Simulation summary

* H2Ni2Th (P6/mmm): DFT-r2SCAN superconducting pairing gap 0.20 meV, relative variation of the superconducting energy gap Δ 52 %, λL 46 nm, superconducting coherence length 360 nm, γ (with electron-phonon mass enhancement) 7.9 mJ/(K² mol of formula units), DOS at EF summed over both spin channels 0.44 per eV per atom
* V3Cu (Cmmm): DFT-r2SCAN superconducting pairing gap 0.66 meV, relative variation of the superconducting energy gap Δ 55 %, λL 48 nm, superconducting coherence length 78 nm, γ (with electron-phonon mass enhancement) 13 mJ/(K² mol of formula units), DOS at EF summed over both spin channels 0.87 per eV per atom
* Bi2CoHf6 (P-62m): DFT-r2SCAN superconducting pairing gap 0.17 meV, relative variation of the superconducting energy gap Δ 62 %, λL 75 nm, superconducting coherence length 310 nm, γ (with electron-phonon mass enhancement) 18 mJ/(K² mol of formula units), DOS at EF summed over both spin channels 0.54 per eV per atom
* S4Ti5 (I4/m): DFT-r2SCAN superconducting pairing gap 1.4 meV, relative variation of the superconducting energy gap Δ 41 %, λL 110 nm, superconducting coherence length 15 nm, γ (with electron-phonon mass enhancement) 37 mJ/(K² mol of formula units), DOS at EF summed over both spin channels 0.98 per eV per atom